Relaxed structures from a DFT study of Mo on Sc's site in ScAl7N8 (Cm)

They can include metastable forms and reference structures, such as a clean host or a free molecule. Learned potentials proposed many of the starting structures, and made any amorphous part.

A periodic cell (Al56MoN64Sc7, atomic moments summing to 2.4 μB), relaxed in r2SCAN:
128
Lattice="-10.0372 -6.3218 -0.0035 10.0372 -6.3218 0.0035 0.0141 -6.3218 10.9645" pbc="T T T"
N -2.94 -9.489 0.003
Al 0.038 -9.499 0.03
N 1.992 -9.482 0.018
N -7.964 -6.313 0.009
Al -4.969 -6.323 0.03
N -3.018 -6.319 0.018
Sc -0.008 -6.31 0
N 2.068 -6.322 0.001
Al 5.042 -6.323 0.033
N 6.994 -6.326 0.018
N -2.96 -3.155 0.002
N 2.01 -3.169 0.02
Sc 5.022 -3.168 0.003
Al -2.433 -11.063 0.939
Al -7.474 -7.903 0.94
Al -2.453 -7.92 0.947
Al 2.549 -7.886 0.948
Al -2.45 -4.716 0.944
Al 2.545 -11.063 0.96
N -0.551 -11.003 0.972
N -0.571 -7.998 0.987
Al 7.533 -7.91 0.96
N -5.594 -7.807 0.986
N 4.435 -7.813 0.993
N -5.606 -4.843 0.987
Al 2.555 -4.759 0.951
N 4.438 -4.838 0.994
N -0.567 -4.616 0.975
N -0.616 -1.663 1.026
Al -4.978 -11.085 2.746
Al 0.037 -11.051 2.738
N -8.097 -7.916 2.749
Al -4.979 -7.886 2.747
Al 0.037 -7.921 2.75
Al -4.985 -4.762 2.746
Al 0.034 -4.714 2.739
N -3.068 -11.08 2.753
N 1.946 -11.049 2.764
Al -10.004 -7.908 2.774
N -3.072 -7.89 2.756
N 1.945 -7.918 2.76
Al 5.042 -7.885 2.757
N 6.948 -7.887 2.77
N -3.075 -4.757 2.754
N 1.942 -4.725 2.76
N -0.617 -9.485 3.546
N -5.637 -6.326 3.545
N 4.392 -6.32 3.55
N -0.629 -3.155 3.543
Al 2.517 -12.643 3.642
Al -2.499 -9.485 3.64
Al 7.524 -9.483 3.645
Al 2.508 -6.32 3.644
Al -2.434 -12.642 3.66
N -0.517 -12.639 3.672
Al -7.45 -9.485 3.656
N -5.531 -9.484 3.662
Al 2.582 -9.484 3.664
N 4.5 -9.487 3.666
Al -2.429 -6.323 3.656
N -0.512 -6.317 3.665
N -2.945 -12.644 5.482
Al 0.044 -12.643 5.513
N 1.997 -12.646 5.498
N -7.967 -9.486 5.479
Al -4.971 -9.484 5.511
N -3.016 -9.482 5.501
Sc -0.002 -9.476 5.49
N 2.072 -9.483 5.483
Al 5.061 -9.485 5.513
N 7.015 -9.485 5.502
Sc 10.035 -9.486 5.483
Sc -5.013 -6.325 5.479
N -2.94 -6.325 5.481
Al 0.042 -6.328 5.524
N 1.996 -6.322 5.5
Sc 5.021 -6.321 5.482
Al -2.458 -14.21 6.428
Al 2.561 -14.241 6.427
Al -7.477 -11.051 6.426
Al -2.455 -11.08 6.429
Al 7.577 -11.08 6.431
Al 2.559 -11.048 6.428
Al -2.445 -7.886 6.436
Al 2.564 -7.919 6.425
N -0.573 -14.133 6.471
N -0.572 -11.16 6.469
N -5.595 -10.969 6.472
N 4.443 -10.972 6.472
N -5.593 -7.998 6.468
N 4.45 -7.997 6.471
N -0.562 -7.806 6.504
N -0.577 -4.836 6.479
Al -4.977 -14.244 8.23
N -3.069 -14.239 8.239
Al 0.043 -14.204 8.232
N 1.952 -14.212 8.239
Al -9.998 -11.054 8.227
N -8.093 -11.085 8.242
N -3.076 -11.054 8.238
Al 0.039 -11.088 8.228
N 1.951 -11.078 8.241
Al -4.98 -11.047 8.23
Al 5.054 -11.043 8.23
N 6.96 -11.045 8.239
Al -4.982 -7.924 8.228
N -3.075 -7.916 8.241
N 1.971 -7.893 8.232
Al 0.062 -7.891 8.293
N -0.614 -12.648 9.027
N -5.638 -9.486 9.025
N 4.41 -9.484 9.033
N -0.648 -6.292 9.021
Al -2.427 -15.804 9.142
N -0.509 -15.796 9.145
Al 2.518 -15.807 9.126
Al -7.443 -12.657 9.132
Al -2.496 -12.645 9.122
Al 2.589 -12.644 9.142
N 4.508 -12.645 9.146
Al 7.498 -12.637 9.129
Al -2.434 -9.488 9.138
N -0.531 -9.511 9.13
Al 2.529 -9.483 9.126
N -5.53 -12.644 9.15
Mo 0.066 -6.473 10.877
Sc 5.018 -15.81 10.964
Al 0.071 -9.428 10.958

A periodic cell (Al28MoN32Sc3, charge +3), relaxed in HSE06:
64
Lattice="-5.0116 6.3218 5.4805 5.0116 6.3218 -5.4805 -5.0257 6.3218 -5.484" pbc="T T T"
Al 0.049 11.072 -8.155
N -0.625 9.513 -7.442
Al -2.506 9.496 -7.339
Al -2.457 12.643 -7.3
N -0.531 12.643 -7.293
Mo -5 6.32 -5.48
Al 0.007 6.321 -5.465
N 1.957 6.322 -5.466
Al -4.952 9.531 -5.511
N -3.029 9.486 -5.473
Sc -0.023 9.495 -5.491
N 2.061 9.461 -5.474
N -2.976 12.643 -5.484
Al -4.951 15.755 -5.511
N -3.029 15.8 -5.473
N -5.548 7.846 -4.588
N -5.548 17.44 -4.588
N -0.614 7.807 -4.516
Al 2.464 7.899 -4.547
Al -2.465 7.963 -4.496
N -5.598 10.933 -4.498
Al -2.471 11.099 -4.532
N -0.582 11.163 -4.462
Al -2.471 14.188 -4.532
N -5.597 14.354 -4.498
N -3.082 4.727 -2.724
Al 0.026 4.778 -2.743
N 1.948 4.759 -2.744
Al -4.963 7.893 -2.674
N -3.082 7.916 -2.724
Al 0.026 7.865 -2.743
N 1.948 7.884 -2.744
Al -4.985 11.028 -2.74
Al 0.062 11.013 -2.745
N -3.064 11.061 -2.714
N -3.064 14.226 -2.714
Al -4.985 14.259 -2.74
N -5.636 9.452 -1.962
N -0.613 6.321 -1.925
Al -7.518 9.469 -1.859
Al -7.446 12.643 -1.922
Al -2.438 3.153 -1.818
N -0.52 3.169 -1.827
Al -2.492 6.322 -1.833
Al -2.439 9.49 -1.818
N -0.52 9.474 -1.827
N -5.56 12.643 -1.826
Al -2.599 12.643 -1.823
N -0.558 12.643 -1.753
N -3.011 6.322 0.021
Sc -0.018 6.322 0.015
Sc -5.035 9.47 -0.01
N -2.95 9.504 0.006
N -8.156 12.643 -0.005
Al -4.964 6.321 0.051
Al -2.457 4.714 0.935
Al -2.457 7.929 0.935
Al -2.548 11.065 0.934
N -5.594 7.801 1.018
Al -7.477 11.002 0.984
N -5.625 11.157 0.964
Al -4.95 7.952 2.736
N -3.069 4.75 2.759
N -3.069 7.893 2.759

A periodic cell (Al28MoN32Sc3, charge +2, net moment 1 μB), relaxed in HSE06 with forces of up to 0.18 eV/Å left:
64
Lattice="-5.0116 6.3218 5.4805 5.0116 6.3218 -5.4805 -5.0257 6.3218 -5.484" pbc="T T T"
Mo -0.035 12.643 -10.938
Al 0.043 11.061 -8.188
N -0.624 9.506 -7.445
Al -2.507 9.49 -7.34
Al -2.451 12.643 -7.312
N -0.528 12.643 -7.314
N -3.107 6.321 -5.479
Al 0.024 6.321 -5.468
N 1.987 6.321 -5.467
Al -4.953 9.521 -5.507
N -3.023 9.487 -5.478
Sc -0.025 9.493 -5.493
N 2.058 9.469 -5.482
N -2.968 12.643 -5.494
Al -4.953 15.765 -5.507
N -3.022 15.798 -5.479
N -5.55 7.913 -4.59
N -5.549 17.374 -4.589
N -0.606 7.805 -4.521
Al -2.475 7.922 -4.521
Al 2.498 7.913 -4.549
N -5.598 10.947 -4.506
Al -2.468 11.092 -4.539
N -0.581 11.163 -4.473
Al -2.468 14.194 -4.539
N -5.598 14.339 -4.507
Al 0.028 4.77 -2.753
Al 0.028 7.871 -2.753
N -3.08 4.726 -2.73
N 1.95 4.756 -2.747
Al -4.968 7.903 -2.708
N -3.079 7.917 -2.73
N 1.949 7.886 -2.747
Al -4.988 11.036 -2.745
Al 0.054 11.049 -2.737
N -3.071 11.055 -2.724
N -3.071 14.23 -2.724
Al -4.987 14.25 -2.745
N -5.635 9.458 -1.965
N -0.614 6.321 -1.939
Al -7.518 9.474 -1.861
Al -7.464 12.643 -1.87
Al -2.435 3.155 -1.827
N -0.516 3.168 -1.837
Al -2.497 6.321 -1.842
Al -2.434 9.487 -1.827
N -0.515 9.475 -1.837
N -5.555 12.643 -1.826
Al -2.559 12.642 -1.84
N -0.6 12.644 -1.807
Al -4.97 6.321 0.036
N -3.018 6.321 0.011
Sc -0.011 6.321 -0.001
Sc -5.036 9.472 -0.012
N -2.953 9.495 -0.001
Al -2.459 4.721 0.934
Al -2.458 7.921 0.934
Al -2.515 11.051 0.932
N -5.592 7.801 1.007
Al -7.486 11.042 0.96
N -5.618 11.158 0.96
Al -4.957 7.916 2.743
N -3.067 4.753 2.756
N -3.067 7.889 2.756

A periodic cell (Al28MoN32Sc3, charge +1, net moment 2 μB), relaxed in HSE06:
64
Lattice="-5.0116 6.3218 5.4805 5.0116 6.3218 -5.4805 -5.0257 6.3218 -5.484" pbc="T T T"
Al 0.044 11.053 -8.196
N -0.627 9.497 -7.428
Al -2.512 9.488 -7.33
Al -2.448 12.643 -7.306
N -0.526 12.643 -7.306
N -3.064 6.322 -5.48
Al 0.041 6.322 -5.457
N 2.027 6.322 -5.466
Mo 4.918 6.323 -5.48
Al -4.964 9.501 -5.475
N -3.027 9.485 -5.47
Sc -0.024 9.485 -5.486
N 2.052 9.478 -5.481
N -2.964 12.644 -5.484
Al -4.964 15.786 -5.475
N -3.027 15.801 -5.471
N -0.599 7.804 -4.509
Al -2.488 7.891 -4.536
Al 2.527 7.93 -4.531
N -5.58 7.96 -4.52
N -5.601 10.959 -4.5
Al -2.469 11.083 -4.538
N -0.583 11.156 -4.482
Al -2.468 14.204 -4.537
N -5.6 14.327 -4.5
N -5.58 17.328 -4.521
N -3.072 4.727 -2.723
Al 0.023 4.766 -2.741
N 1.939 4.756 -2.731
Al -4.967 7.911 -2.715
N -3.072 7.917 -2.722
Al 0.023 7.876 -2.741
N 1.939 7.887 -2.731
Al -4.994 11.039 -2.737
N -3.078 11.052 -2.724
Al 0.052 11.058 -2.74
Al -4.994 14.248 -2.737
N -3.078 14.234 -2.723
N -0.618 6.321 -1.929
N -5.638 9.468 -1.947
Al -2.535 12.643 -1.855
N -0.601 12.643 -1.89
Al -2.436 3.158 -1.824
N -0.516 3.16 -1.825
Al -2.501 6.322 -1.839
Al -7.523 9.477 -1.85
Al -2.435 9.485 -1.823
N -0.516 9.482 -1.824
Al -7.471 12.643 -1.832
N -5.547 12.643 -1.816
Al -4.978 6.321 0.034
N -3.024 6.321 0.017
Sc -0.006 6.321 0.004
Sc -5.036 9.48 -0.004
N -2.96 9.486 0.001
Al -2.46 4.724 0.941
Al -2.46 7.917 0.94
Al -2.485 11.035 0.948
Al -7.499 11.074 0.944
N -5.594 7.807 0.998
N -5.61 11.162 0.972
Al -4.959 7.907 2.741
N -3.065 4.752 2.758
N -3.064 7.891 2.757

A periodic cell (Al28MoN32Sc3, net moment 3 μB), relaxed in HSE06 with forces of up to 0.11 eV/Å left:
64
Lattice="-5.0116 6.3218 5.4805 5.0116 6.3218 -5.4805 -5.0257 6.3218 -5.484" pbc="T T T"
Al 0.035 11.053 -8.224
N -0.618 9.487 -7.421
Al -2.502 9.485 -7.334
Al -2.436 12.641 -7.302
N -0.519 12.638 -7.287
Al 0.037 6.32 -5.459
N 1.996 6.323 -5.468
Al -4.963 9.436 -5.486
N -3.008 9.487 -5.47
Sc -0.012 9.485 -5.488
N 2.057 9.474 -5.477
Sc -5.019 12.631 -5.483
N -2.95 12.644 -5.479
Al -4.975 15.817 -5.453
N -3.022 15.798 -5.463
N -0.577 7.81 -4.5
Al -2.462 7.893 -4.544
Al 2.528 7.913 -4.525
N -5.619 7.984 -4.463
N -5.587 10.947 -4.51
Al -2.461 11.079 -4.538
N -0.575 11.152 -4.49
Al -2.45 14.206 -4.531
N -5.585 14.313 -4.508
N -5.564 17.323 -4.506
N -3.071 4.727 -2.721
Al 0.035 4.77 -2.741
N 1.951 4.759 -2.732
Al -4.979 7.907 -2.705
N -3.072 7.912 -2.73
Al 0.032 7.88 -2.731
N 1.94 7.887 -2.715
Al -4.987 11.028 -2.745
N -3.078 11.041 -2.73
Al 0.044 11.053 -2.74
Al -4.983 14.247 -2.743
N -3.073 14.234 -2.724
N -0.636 12.62 -1.953
N -0.616 6.325 -1.93
N -5.634 9.474 -1.925
Al -2.435 3.161 -1.824
N -0.527 3.185 -1.837
Al -2.5 6.318 -1.842
Al -7.519 9.478 -1.837
Al -2.429 9.482 -1.827
N -0.513 9.476 -1.823
N -5.53 12.638 -1.83
Al -2.533 12.634 -1.848
Al -7.446 12.651 -1.84
Mo 0.046 0.132 -0.088
Al -4.97 6.327 0.045
N -3.013 6.318 0.018
Sc -5.007 9.483 0.011
N -2.937 9.491 -0.003
N -7.965 12.627 0
Al -2.445 4.717 0.94
Al -2.443 7.921 0.934
Al -2.421 11.058 0.939
N -5.575 7.818 1.008
Al -7.482 11.061 0.953
N -5.596 11.158 0.977
N -3.043 7.891 2.743
N -3.06 4.753 2.759
Al -4.953 7.891 2.795

A periodic cell (Al28MoN32Sc3, charge -1), relaxed in HSE06:
64
Lattice="-5.0116 6.3218 5.4805 5.0116 6.3218 -5.4805 -5.0257 6.3218 -5.484" pbc="T T T"
Al 0.073 11.036 -8.204
N -0.608 9.482 -7.404
Al -2.492 9.493 -7.334
Al -2.418 12.643 -7.331
N -0.5 12.643 -7.309
N -3.107 6.321 -5.473
Al 0.04 6.321 -5.456
Mo 4.578 6.322 -5.474
Al -4.934 9.496 -5.461
N -3 9.499 -5.477
Sc -0.001 9.46 -5.472
N 2.068 9.477 -5.481
Sc -4.988 12.643 -5.49
N -2.921 12.643 -5.491
Al -4.934 15.79 -5.461
N -3 15.787 -5.477
Al -2.528 7.852 -4.558
N -0.615 7.799 -4.499
Al 2.617 7.907 -4.542
N -5.552 8.08 -4.453
N -5.58 10.988 -4.506
Al -2.437 11.079 -4.536
N -0.554 11.145 -4.499
Al -2.437 14.208 -4.536
N -5.58 14.299 -4.506
N -5.552 17.207 -4.453
N -3.043 4.724 -2.706
Al 0.033 4.764 -2.747
N 1.947 4.759 -2.734
Al -4.938 7.929 -2.723
N -3.043 7.919 -2.706
Al 0.033 7.879 -2.748
N 1.948 7.884 -2.734
Al -4.989 11.049 -2.733
N -3.076 11.048 -2.733
Al 0.076 11.079 -2.734
Al -4.989 14.238 -2.733
N -3.076 14.239 -2.733
N -0.615 12.643 -2.018
N -0.601 6.322 -1.927
Al -7.503 9.472 -1.853
N -5.619 9.483 -1.924
Al -2.483 12.643 -1.853
Al -2.416 3.148 -1.818
N -0.497 3.159 -1.825
Al -2.484 6.322 -1.837
Al -2.416 9.495 -1.818
N -0.497 9.484 -1.826
Al -7.512 12.643 -1.776
N -5.564 12.643 -1.816
Al -4.96 6.321 0.03
N -3.01 6.322 0.019
Sc -5.013 9.505 0.009
N -2.943 9.488 -0.001
N -3.03 12.643 -0.003
Al -2.438 4.72 0.939
Al -2.439 7.924 0.939
Al -7.54 11.113 0.923
Al -2.395 11.057 0.938
N -5.565 7.82 0.982
N -5.626 11.166 0.982
Al -4.936 7.886 2.747
N -3.039 4.744 2.75
N -3.04 7.898 2.751

A periodic cell (Al28MoN32Sc3, charge -3, net moment 4 μB), relaxed in HSE06:
64
Lattice="-5.0116 6.3218 5.4805 5.0116 6.3218 -5.4805 -5.0257 6.3218 -5.484" pbc="T T T"
Al -0.001 11.105 -8.255
N -0.621 9.505 -7.414
Al -2.502 9.497 -7.321
Al -2.451 12.645 -7.268
N -0.535 12.644 -7.224
Al -0.22 6.322 -5.457
N 1.793 6.322 -5.454
Al -4.955 9.274 -5.467
N -2.967 9.537 -5.451
Sc -0.046 9.513 -5.46
N 2.012 9.468 -5.485
Sc -5.034 12.642 -5.459
N -2.973 15.758 -5.45
Al -4.96 16.005 -5.466
N -2.962 12.646 -5.44
Al -2.49 7.904 -4.544
Al 2.477 7.859 -4.534
N -5.57 10.908 -4.549
Al -2.441 11.1 -4.494
Al -2.442 14.193 -4.495
N -5.571 14.377 -4.549
N -5.741 7.935 -4.442
N -0.575 7.877 -4.439
N -0.555 11.171 -4.421
N -5.733 17.354 -4.445
Al -5.013 7.863 -2.775
Al -4.997 11.009 -2.774
Al -4.997 14.279 -2.773
N -3.087 4.721 -2.705
Al 0.014 4.748 -2.693
N 1.908 4.772 -2.676
N -3.087 7.925 -2.705
Al 0.011 7.898 -2.694
N 1.905 7.875 -2.674
N -3.101 11.039 -2.715
N -3.101 14.252 -2.715
Al 0.047 11.121 -2.599
N -0.64 6.323 -1.906
N -5.634 9.463 -1.932
Al -7.442 12.644 -1.892
N -5.517 12.644 -1.945
N -0.749 12.646 -1.901
Al -2.453 3.154 -1.808
N -0.549 3.168 -1.806
Al -2.521 6.323 -1.845
Al -7.514 9.472 -1.84
Al -2.453 9.492 -1.81
N -0.548 9.479 -1.807
Al -2.584 12.645 -1.775
Mo -9.595 12.65 -0.107
N -2.998 6.322 0.026
Sc -5.053 9.455 0.02
N -2.995 9.5 -0.004
N -7.471 12.64 -0.039
Al -4.959 6.324 0.095
Al -2.427 4.679 0.92
Al -2.427 7.965 0.92
Al -7.494 11.06 0.942
Al -2.529 11.11 0.945
N -5.582 11.089 1.043
N -5.567 7.799 1.059
N -3.034 4.725 2.712
N -3.033 7.92 2.711
Al -4.963 7.85 2.882

A periodic cell (Al28MoN32Sc3, charge -1, net moment 2 μB), relaxed in HSE06 with forces of up to 0.21 eV/Å left:
64
Lattice="-5.0116 6.3218 5.4805 5.0116 6.3218 -5.4805 -5.0257 6.3218 -5.484" pbc="T T T"
Al 0.057 11.061 -8.187
N -0.615 9.485 -7.394
Al -2.498 9.488 -7.323
Al -2.423 12.643 -7.302
N -0.509 12.643 -7.264
Al 0.04 6.322 -5.454
N 2.031 6.322 -5.476
N -3.014 9.481 -5.468
Sc 0.008 9.454 -5.473
N 2.079 9.47 -5.481
Sc -5 12.644 -5.475
N -2.932 12.643 -5.471
N -3.013 15.806 -5.467
Al -4.958 9.422 -5.447
Al -4.958 15.865 -5.448
Al -2.515 7.852 -4.551
N -0.598 7.797 -4.491
Al 2.615 7.918 -4.528
N -5.58 10.961 -4.516
Al -2.445 11.065 -4.538
N -0.557 11.126 -4.503
Al -2.445 14.221 -4.539
N -5.58 14.326 -4.516
N -5.564 7.994 -4.416
N -5.565 17.292 -4.415
N -3.051 4.729 -2.702
Al 0.033 4.769 -2.734
N 1.945 4.762 -2.72
Al -4.955 7.904 -2.707
N -3.052 7.914 -2.703
Al 0.033 7.874 -2.733
N 1.944 7.88 -2.721
Al -5 11.028 -2.745
N -3.094 11.036 -2.74
Al 0.07 11.054 -2.732
Al -5 14.258 -2.745
N -3.094 14.251 -2.74
N -0.673 12.644 -2.111
N -0.603 6.321 -1.913
N -5.628 9.479 -1.913
Al -2.547 12.643 -1.89
Al -2.418 3.153 -1.824
N -0.506 3.172 -1.823
Al -2.486 6.322 -1.834
Al -7.511 9.477 -1.842
Al -2.418 9.489 -1.824
N -0.507 9.471 -1.824
Al -7.487 12.644 -1.794
N -5.535 12.643 -1.826
Mo -0.253 12.642 -0.204
N -3.007 6.321 0.025
Sc -5.004 9.51 0.007
N -2.933 9.495 -0.001
N -8.039 12.644 -0.009
Al -4.967 6.322 0.054
Al -2.433 4.716 0.937
Al -2.433 7.927 0.936
Al -7.527 11.113 0.929
N -5.569 7.839 0.978
Al -2.397 11.047 0.952
N -5.61 11.167 0.99
N -3.039 4.746 2.742
Al -4.941 7.911 2.748
N -3.04 7.898 2.742

A periodic cell (Al28MoN32Sc3, charge -2, net moment 3 μB), relaxed in HSE06 with forces of up to 0.15 eV/Å left:
64
Lattice="-5.0116 6.3218 5.4805 5.0116 6.3218 -5.4805 -5.0257 6.3218 -5.484" pbc="T T T"
Al 0.013 11.09 -8.246
N -0.626 9.499 -7.407
Al -2.507 9.492 -7.318
Al -2.446 12.645 -7.279
N -0.531 12.646 -7.248
Al -0.141 6.319 -5.453
N 1.83 6.321 -5.454
Al -4.987 9.37 -5.454
Sc -0.029 9.503 -5.464
N 2.027 9.475 -5.472
Sc -5.037 12.646 -5.462
N -2.967 12.644 -5.454
Al -4.983 15.944 -5.459
N -3.009 9.504 -5.449
N -2.999 15.78 -5.447
N -5.7 7.933 -4.488
Al -2.468 7.9 -4.524
N -0.573 7.856 -4.452
Al 2.496 7.865 -4.542
N -5.596 10.935 -4.523
Al -2.462 11.09 -4.505
Al -2.457 14.197 -4.502
N -5.583 14.358 -4.529
N -5.701 17.336 -4.452
N -0.575 11.161 -4.445
Al -5.005 7.871 -2.778
Al -4.992 11.018 -2.757
Al -4.989 14.273 -2.759
N -3.073 4.717 -2.696
Al 0.027 4.749 -2.7
N 1.923 4.766 -2.687
N -3.082 7.922 -2.705
Al 0.023 7.892 -2.703
N 1.921 7.881 -2.69
N -3.095 11.043 -2.714
N -3.093 14.246 -2.711
Al 0.017 11.11 -2.636
N -0.63 6.321 -1.911
N -5.646 9.464 -1.943
N -5.516 12.645 -1.908
Al -7.425 12.661 -1.884
N -0.709 12.655 -1.904
Al -2.445 3.148 -1.802
N -0.535 3.164 -1.805
Al -2.514 6.322 -1.838
Al -7.529 9.482 -1.837
Al -2.452 9.491 -1.81
N -0.546 9.474 -1.812
Al -2.554 12.645 -1.781
N -3.013 6.324 0.027
Sc -5.041 9.461 0.004
N -2.985 9.496 -0.001
N -7.586 12.63 -0.033
Mo -9.652 12.654 -0.037
Al -4.974 6.322 0.075
Al -2.455 4.701 0.94
Al -2.441 7.954 0.927
Al -2.507 11.1 0.941
N -5.581 7.807 1.031
Al -7.47 11.056 0.966
N -5.574 11.101 1.03
N -3.064 4.754 2.744
N -3.049 7.914 2.725
Al -4.977 7.858 2.836

A periodic cell (Al28MoN32Sc3, charge -2, net moment 5 μB), relaxed in HSE06 with forces of up to 0.17 eV/Å left:
64
Lattice="-5.0116 6.3218 5.4805 5.0116 6.3218 -5.4805 -5.0257 6.3218 -5.484" pbc="T T T"
Al 0.013 11.086 -8.252
N -0.629 9.496 -7.409
Al -2.51 9.49 -7.318
Al -2.445 12.646 -7.281
N -0.534 12.644 -7.253
Mo -4.721 6.324 -5.487
Al -0.122 6.323 -5.453
N 1.852 6.322 -5.452
Al -4.986 9.393 -5.453
Sc -0.022 9.502 -5.472
N 2.031 9.48 -5.479
Sc -5.027 12.645 -5.47
N -2.958 12.644 -5.453
N -3.012 15.789 -5.45
Al -4.987 15.897 -5.453
N -3.011 9.499 -5.45
Al -2.459 7.895 -4.524
N -0.561 7.859 -4.454
Al 2.509 7.88 -4.54
N -5.698 8.006 -4.461
N -5.591 10.952 -4.52
Al -2.455 11.084 -4.506
N -0.57 11.156 -4.454
Al -2.457 14.205 -4.505
N -5.593 14.337 -4.522
N -5.698 17.284 -4.461
Al -4.998 7.879 -2.772
Al -4.992 11.025 -2.751
Al -4.994 14.266 -2.753
N -3.076 4.722 -2.706
Al 0.025 4.751 -2.704
N 1.922 4.767 -2.689
N -3.076 7.923 -2.706
Al 0.027 7.894 -2.705
N 1.924 7.882 -2.69
N -3.095 11.037 -2.715
N -3.096 14.252 -2.714
Al 0.029 11.116 -2.645
N -0.631 6.323 -1.916
N -5.638 9.471 -1.931
Al -7.442 12.646 -1.856
N -5.522 12.646 -1.894
N -0.724 12.645 -1.945
Al -2.446 3.158 -1.809
N -0.536 3.165 -1.808
Al -2.516 6.322 -1.839
Al -7.519 9.479 -1.836
Al -2.444 9.488 -1.811
N -0.533 9.479 -1.809
Al -2.556 12.644 -1.793
N -3.018 6.324 0.026
Sc -5.034 9.465 0.009
N -2.981 9.489 -0.002
N -7.602 12.643 -0.015
Al -4.978 6.325 0.072
Al -2.449 4.706 0.936
Al -2.452 7.943 0.937
Al -2.503 11.086 0.941
N -5.584 7.813 1.027
Al -7.471 11.07 0.957
N -5.573 11.108 1.026
N -3.055 4.743 2.74
N -3.056 7.903 2.74
Al -4.982 7.852 2.835

A periodic cell (Al28MoN32Sc3, net moment 1 μB), relaxed in HSE06 with forces of up to 0.15 eV/Å left:
64
Lattice="-5.0116 6.3218 5.4805 5.0116 6.3218 -5.4805 -5.0257 6.3218 -5.484" pbc="T T T"
Al 0.066 11.047 -8.186
N -0.609 9.49 -7.409
Al -2.494 9.487 -7.326
Al -2.427 12.645 -7.316
N -0.507 12.646 -7.305
N -3.081 6.322 -5.479
Al 0.05 6.324 -5.456
N 2.049 6.321 -5.466
Al -4.942 9.485 -5.461
N -3.003 9.489 -5.472
Sc -0.008 9.476 -5.472
N 2.064 9.478 -5.486
Sc -5.003 12.643 -5.483
N -2.936 12.644 -5.487
Al -4.941 15.792 -5.467
N -3.006 15.8 -5.47
Al -2.508 7.858 -4.55
N -0.596 7.803 -4.504
Al 2.591 7.932 -4.529
N -5.556 8.008 -4.502
N -5.585 10.972 -4.507
Al -2.447 11.079 -4.538
N -0.564 11.154 -4.487
Al -2.448 14.208 -4.537
N -5.584 14.315 -4.506
N -5.582 17.26 -4.465
N -3.051 4.727 -2.721
Al 0.028 4.767 -2.739
N 1.942 4.755 -2.723
Al -4.951 7.92 -2.74
N -3.054 7.92 -2.716
Al 0.032 7.883 -2.744
N 1.948 7.886 -2.73
Al -4.989 11.042 -2.738
N -3.073 11.05 -2.729
Al 0.07 11.084 -2.731
Al -4.987 14.245 -2.736
N -3.075 14.241 -2.73
N -0.611 12.666 -1.964
N -0.604 6.327 -1.925
Al -7.511 9.48 -1.852
N -5.628 9.473 -1.942
Al -2.506 12.643 -1.867
Al -2.419 3.158 -1.825
N -0.499 3.163 -1.824
Al -2.488 6.325 -1.842
Al -2.422 9.49 -1.823
N -0.503 9.493 -1.821
Al -7.486 12.639 -1.792
N -5.54 12.645 -1.817
Al -4.963 6.323 0.034
N -3.01 6.322 0.016
Sc -5.025 9.489 -0.007
N -2.953 9.482 -0.001
Mo -0.269 12.572 -0.012
Al -2.444 4.722 0.937
Al -2.444 7.918 0.942
Al -7.506 11.109 0.923
N -5.576 7.818 0.987
Al -2.46 11.024 0.957
N -5.598 11.163 0.975
Al -4.939 7.904 2.74
N -3.047 4.754 2.75
N -3.042 7.894 2.755

A periodic cell (Al28MoN32Sc3, charge +3), relaxed in DD-RSH-CAM:
64
Lattice="-5.0116 6.3218 5.4805 5.0116 6.3218 -5.4805 -5.0257 6.3218 -5.484" pbc="T T T"
Al 0.05 11.073 -8.153
N -0.625 9.514 -7.443
Al -2.506 9.497 -7.341
Al -2.455 12.643 -7.3
N -0.53 12.643 -7.291
Mo -4.996 6.32 -5.479
Al 0.001 6.321 -5.463
N 1.951 6.322 -5.465
Al -4.951 9.533 -5.512
N -3.029 9.488 -5.473
Sc -0.023 9.494 -5.49
N 2.063 9.459 -5.473
N -2.973 12.643 -5.484
Al -4.95 15.754 -5.512
N -3.029 15.798 -5.473
N -5.546 7.84 -4.591
N -5.546 17.447 -4.591
N -0.617 7.807 -4.516
Al 2.464 7.897 -4.548
Al -2.466 7.966 -4.494
N -5.597 10.932 -4.499
Al -2.468 11.101 -4.53
N -0.582 11.163 -4.46
Al -2.468 14.185 -4.53
N -5.597 14.355 -4.499
N -3.083 4.726 -2.722
Al 0.024 4.78 -2.745
N 1.947 4.759 -2.745
Al -4.962 7.892 -2.673
N -3.083 7.917 -2.722
Al 0.024 7.863 -2.745
N 1.947 7.883 -2.745
Al -4.987 11.025 -2.742
Al 0.064 11.011 -2.745
N -3.066 11.062 -2.713
N -3.066 14.225 -2.713
Al -4.987 14.262 -2.742
N -5.637 9.45 -1.963
N -0.614 6.321 -1.927
Al -7.518 9.468 -1.861
Al -7.448 12.643 -1.928
Al -2.437 3.151 -1.816
N -0.52 3.17 -1.828
Al -2.491 6.322 -1.833
Al -2.437 9.492 -1.816
N -0.52 9.473 -1.828
N -5.563 12.643 -1.827
Al -2.603 12.643 -1.82
N -0.556 12.643 -1.745
N -3.009 6.322 0.022
Sc -0.016 6.322 0.013
Sc -5.035 9.471 -0.01
N -2.949 9.506 0.007
N -8.161 12.643 -0.005
Al -4.964 6.321 0.056
Al -2.454 4.712 0.934
Al -2.454 7.931 0.934
Al -2.548 11.068 0.933
N -5.593 7.802 1.021
Al -7.478 10.999 0.987
N -5.629 11.158 0.964
Al -4.948 7.954 2.736
N -3.069 4.748 2.757
N -3.069 7.895 2.757
